At the r2SCAN level, HfPt8 in I4/mmm shows a heat of formation of -0.56 eV atom⁻¹.